{"formula": "triclinic Ag2PdCoF6", "sg": "P-1, #2", "xc": "HSEsol", "largest on-site spin moment [Bohr magnetons]": 2.676}
{"formula": "rhombohedral CoPtGe4", "sg": "R-3m, #166", "case": "gallium atom occupying a platinum lattice site (Ga_Pt), substitution level 1/4", "xc": "MACE-MPA-0 (machine-learned potential)", "energy of substitution [eV]": 1.55}
{"formula": "kingstonite (Rh3S4)", "case": "neutral rhodium antisite on the sulfur site (Rh_S) (site 2 of 4), S-rich case, periodic cell with 42 atoms", "xc": "GGA-PBEsol", "defect formation enthalpy ΔHf [eV]": 5.25}
{"formula": "2H-SiC", "sg": "P63mc", "case": "Be substituting for Si, 1 in 24", "xc": "GFN1-xTB (tight binding)", "calculated largest eigenvalue gap in the neighborhood of the Fermi level [eV]": 2.638, "calculated ε(lowest unoccupied) − ε(highest occupied) [eV]": 0.000, "observed": "undoped SiC (2H, P63mc): band gap 3.2 eV"}